Simulation summary

orthorhombic Rb2NiTe2 (space group Immm); r2SCAN+rVV10; calculated minimum direct band gap: 1.005 eV
LiC (space group Immm), +2% biaxial strain in the (001) plane; HSE06@PBE; calculated minimum direct band gap: 4.809 eV